We ran BEEF-vdW on BeMg3S4 (space group No. 215) and found that its electron band mass is 0.29 m_0. When LiHf2N3 (space group No. 164) is calculated with r²SCAN, the electron band mass is 0.64 m_0. When ordered Al0.25Ga0.75O (space group No. 5) is calculated with r2SCAN+D3(BJ)-ATM, the electron band mass is 0.35 m_0. When NaCdP (space group No. 194) is calculated with GAM, the electron band mass is 0.06 m_0. When ordered K0.5Li0.5NbO3 (space group No. 160) is calculated with AM05, the electron band mass is 0.83 m_0. When ordered Ba0.5Ca0.5InAlTe4 (space group No. 89) is calculated with GGA-PBEsol, the electron band mass is 0.21 m_0. We ran WC on AgMg2InO4 (space group No. 121) and found that its electron band mass is 0.19 m_0. When LuTaN2O (space group Ima2) is calculated with r²SCAN, the electron band mass is 0.46 m_0. We ran LDA on MgZn2Se3 (space group No. 156) and found that its electron band mass is 0.11 m_0. When ZrSe2S6 (space group No. 12) is calculated with r2SCAN+D3(BJ), the electron band mass is 0.24 m_0. We ran GGA-PBEsol on Hg2SiSe2S2 (space group No. 1) and found that its electron band mass is 0.15 m_0. When Ga2SSe2 (space group No. 44) is calculated with HLE17, the electron band mass is 0.25 m_0. We ran r²SCAN on ordered In0.25Al0.75P0.25Sb0.75 (space group No. 25) and found that its electron band mass is 0.15 m_0. We ran HSE06 on BeZnSnPbP4 (space group No. 82) (remark: doubtful) and found that its electron band mass is 0.32 m_0. When ordered Al0.5Ga1.5SiO5 (space group No. 34) is calculated with GGA-PBEsol, the electron band mass is 0.38 m_0. When LiAgB2Se4 (space group No. 82) is calculated with r²SCAN, the electron band mass is 0.49 m_0.